| formula | space group | theory | result |
|---|---|---|---|
| PtCuAuZn | Pmmm, no. 47 | DFT-r2SCAN | plasma frequency 6.02 eV; rms Fermi velocity 10.3 ×10⁵ m/s; resistivity times mean free path 14.8 ×10⁻¹⁶ Ω m²; lowest plasma frequency 4.44 eV; highest plasma frequency 6.80 eV; resistivity times mean free path along best axis 11.6 ×10⁻¹⁶ Ω m² |
| ZrNiPtIn | F-43m, no. 216 | DFT-r2SCAN | plasma frequency 4.64 eV; rms Fermi velocity 4.57 ×10⁵ m/s; resistivity times mean free path 10.7 ×10⁻¹⁶ Ω m² |